When SiCl4 adsorbed on Ni-terminated δ-Ni2Si(100) (axes b < a < c) precovered with 7.6 O per nm² (1.05 nm² cell) is calculated with rev-vdW-DF2 (remark: the surface itself rearranges; the layer rearranges into a lower form than its reference; may include a further rebuilding of the surface), the shortest Cl-Ni distance (adsorbate Cl, surface Ni) is 2.40 angstrom and the longest Cl-Si bond length in the adsorbate is 2.08 angstrom.